Simulation summary

Formula; Space group; System; Functional; Remark; Result
wurtzite AlAs; P63mc; +2.4% biaxial strain in the (10-10) plane; r2SCAN; -; "E_strain 12.66 meV/atom; average in-plane stress (σxx + σyy)/2 (tensile > 0) 3.599 GPa"
NbTaLiNaO6; R3; -1% biaxial strain parallel to (10-10); PBE; -; "E_strain 1.886 meV/atom; average in-plane stress (σxx + σyy)/2 (tensile > 0) -2.352 GPa"
MoW; Imma; uniaxial strain ∥ [010]: +2.4%; PET-MAD-S 1.6 (machine-learned potential); -; "E_strain 7.593 meV/atom; uniaxial stress σ (positive in tension) 6.413 GPa"
In3ScO6; R3; +1.6% biaxial strain parallel to (0001); MACE-MPA-0 (machine-learned potential); -; "E_strain 6.102 meV/atom; average in-plane stress (σxx + σyy)/2 (tensile > 0) 4.693 GPa"
SiGe; P-6m2; -1.5% biaxial strain in the (10-10) plane, other dimensions held; PBEsol; -; "E_strain 6.546 meV/atom; average in-plane stress (σxx + σyy)/2 (tensile > 0) -3.338 GPa"
cubic BAs; F-43m; -2.4% biaxial (001) strain at constant perpendicular cell length; PET-OMat-S (machine-learned potential); -; "E_strain 17.27 meV/atom; average in-plane stress (σxx + σyy)/2 (tensile > 0) -8.621 GPa"
Zr3CN2; Immm; uniaxial strain ∥ [001]: +2%; CHGNet 0.3.0 (machine-learned potential); -; "E_strain 2.837 meV/atom; uniaxial stress σ (positive in tension) 3.440 GPa"
ScLiS2; R-3m; -2% biaxial strain parallel to (0001); PET-OMAD-S+D3(BJ) (machine-learned potential); -; "E_strain 6.436 meV/atom; average in-plane stress (σxx + σyy)/2 (tensile > 0) -3.233 GPa"
SnGe; Fmmm; [100], [010] shear strain component = +3.6%; CHGNet 0.3.0 (machine-learned potential); doubtful: it relaxed to a cell whose proportions differ from the given one's by over 8%; "E_strain -2.225 meV/atom; shear component of the stress tensor -0.012 GPa"
WNbSi4; C2/m; uniaxial strain ∥ [010]: -1.5%; PET-OMAD-S (machine-learned potential); -; "E_strain 2.438 meV/atom; uniaxial stress σ (positive in tension) -3.797 GPa"
Ga2InScO6; R3; -0.75% biaxial strain parallel to (0001); PET-MAD-S 1.6 (machine-learned potential); -; "E_strain 1.657 meV/atom; average in-plane stress (σxx + σyy)/2 (tensile > 0) -3.226 GPa"
hexagonal LiO; P63/mmc; +1.5% biaxial strain in the (0001) plane, other dimensions held; PET-OMat-S (machine-learned potential); -; "E_strain 2.486 meV/atom; average in-plane stress (σxx + σyy)/2 (tensile > 0) 3.119 GPa"
SnPb4Se5; I4/mmm; [100], [001] shear strain component = +0.75%; PET-OMAD-S (machine-learned potential); -; "E_strain 0.054 meV/atom; shear component of the stress tensor 0.078 GPa"
Ti2CaSrO6; I-42m; -3.6% biaxial strain parallel to (001); MACE-MPA-0 (machine-learned potential); -; "E_strain 30.04 meV/atom; average in-plane stress (σxx + σyy)/2 (tensile > 0) -11.73 GPa"
W2SSe3; -; 2D sheet, +1% in-plane biaxial strain; PBEsol; -; "E_strain 2.918 meV/atom; mean in-plane stress (σxx + σyy)/2 (negative in compression) 1.531 N/m"
V5B2Si; I4/mcm; +2% uniaxial strain along [001], other dimensions held; MACE-MPA-0 (machine-learned potential); -; "E_strain 5.342 meV/atom; uniaxial stress σ (positive in tension) 7.320 GPa"